Simulation summary

Calculations on InScGe2O7 (C2/m) (C2 order with 67% unlike pairs) with HSE06 yield a ΔE relative to the C2 ordered structure (100% unlike pairs) of -1.169 meV per atom.

Calculations on LaYSi2O7 (C2/c) (C2 order with 33% unlike pairs) with WC (remark: doubtful: it includes the strain energy of another functional's geometry) yield a ΔE relative to the C2 ordered structure (100% unlike pairs) of 23.64 meV per atom.